First-principles data

Ag1 Cl4 Hg1 (space group P2$_{1}$/c) by r2SCAN+rVV10 -> m$_{h}$* (DOS) 5.6 m0, VB effective density of states at 300 K 3.3e+20 cm⁻³, energy offset ΔE to the next same-spin valence band 0.10 eV
Br1 Pu1 Se1 (space group Pmmn) by r2SCAN+rVV10 -> m$_{h}$* (DOS) 17 m0, VB effective density of states at 300 K 1.8e+21 cm⁻³, energy offset ΔE to the next same-spin valence band 0.00 eV
O3 Pd1 S1 (space group P2$_{1}$/m) by r2SCAN+rVV10 -> m$_{h}$* (DOS) 2.7 m0, VB effective density of states at 300 K 1.1e+20 cm⁻³, valence-band separation E$_{v1}$ − E$_{v2}$ 0.00 eV
V(C$_{4}$O$_{4}$)F·2H$_{2}$O (space group P2$_{1}$/c) by r2SCAN+U+rVV10 -> m$_{h}$* (DOS) 7.1 m0, VB effective density of states at 300 K 4.7e+20 cm⁻³, energy offset ΔE to the next same-spin valence band 0.00 eV
C4H15NO12Si5 (space group P21) by r2SCAN+rVV10 -> m$_{h}$* (DOS) 15 m0, VB effective density of states at 300 K 1.4e+21 cm⁻³, valence-band separation E$_{v1}$ − E$_{v2}$ 0.00 eV
Al1 Sb1 Se3 (space group Cmc2$_{1}$) by r2SCAN+rVV10 -> m$_{h}$* (DOS) 2.5 m0, VB effective density of states at 300 K 1e+20 cm⁻³, valence-band separation E$_{v1}$ − E$_{v2}$ 0.18 eV
Cr2 O8 Pt1 (space group C2/m) by r2SCAN+rVV10 -> m$_{h}$* (DOS) 6.2 m0, VB effective density of states at 300 K 3.9e+20 cm⁻³, valence-band separation E$_{v1}$ − E$_{v2}$ 0.62 eV
C$_{2}$H$_{2}$AgClN$_{2}$S$_{2}$ (space group P2$_{1}$2$_{1}$2$_{1}$) by r2SCAN+rVV10 -> m$_{h}$* (DOS) 3.8 m0, VB effective density of states at 300 K 1.9e+20 cm⁻³, valence-band separation E$_{v1}$ − E$_{v2}$ 0.00 eV